Calculated properties

MACE-MPA-0 (machine-learned potential) gives Sr$_{2}$TiPbO$_{6}$ [Fm-3m] (remark: without LO-TO splitting) a highest optical phonon frequency at Γ of 751 cm-1.
PET-OMAD-S (machine-learned potential) gives GeSi$_{2}$C$_{2}$Sn [P3m1] (remark: without LO-TO splitting) a highest optical phonon frequency at Γ of 777 cm-1.
PET-MAD-S 1.6 (machine-learned potential) gives Pb$_{3}$ZnTe$_{4}$ [R-3m] (remark: without LO-TO splitting) a highest optical phonon frequency at Γ of 123 cm-1.
SevenNet-0 (machine-learned potential) gives ordered PtSi$_{0.5}$Ge$_{0.5}$ [Pmc2$_{1}$] (remark: without LO-TO splitting) a highest optical phonon frequency at Γ of 366 cm-1.